Calculated properties

r2SCAN+rVV10 run on KNaZnSiSe4 (space group P4/nbm) finished: net moment = 0.00 μB per atom
r²SCAN run on Ca7In2O10 (space group P-1) finished: net moment = 0.00 μB per atom
rev-vdW-DF2 run on Si2ON2 (space group R-3m) finished: net moment = 0.00 μB per atom
r2SCAN+rVV10 run on Sr10Sb2Te7 (space group R-3m) finished: net moment = 0.00 μB per atom
r2SCAN+rVV10 run on CsSc21Te32 (space group C2/m) finished: net moment = 0.00 μB per atom
r²SCAN run on SrCa2SiO5 (space group P2_1/c) finished: net moment = 0.00 μB per atom
r²SCAN run on Sc2AsP (space group R-3m) finished: net moment = 0.00 μB per atom
r2SCAN+rVV10 run on Sc2HfSe5 (space group C2/m) finished: net moment = 0.00 μB per atom
HSE run on NaLi6Pb8Cl24 (space group C2) finished: net moment = 0.00 μB per atom
HSE run on NaLi2Ge3SeS5 (space group P-1) finished: net moment = 0.00 μB per atom
r²SCAN run on Ni2AlSi (space group Fm-3m) finished: net moment = 0.00 μB per atom
r²SCAN run on Hf3Pt3Sb4 (space group I-43d) finished: net moment = 0.00 μB per atom